Computed values

DFT-r2SCAN run on orthorhombic La6IrPd5 (Immm) finished: 5d-projected electron count per La site in the occupied bands = 2.1, lanthanum 5d band centre (filled states only, Fermi level at zero) = -2.49 eV, 4f-projected electron count per La site in the occupied bands = 0.2, lanthanum 4f band centre (filled states only, Fermi level at zero) = -2.25 eV, 5d-projected electron count per Ir site in the occupied bands = 8.0, iridium 5d band centre (filled states only, Fermi level at zero) = -2.56 eV
DFT-r2SCAN run on Ti3Pd4Al2 (C2/m) finished: D(E_F) = 0.54 per eV per atom
DFT-r2SCAN run on hexagonal NdPtSb (P63mc) finished: average Bader charge of Nd = 1.68 e, average Bader charge of Pt = -1.33 e, average Bader charge of Sb = -0.35 e
r²SCAN+rVV10 run on AlI4 (P-1) finished: atomic volume = 43.0 Å³/atom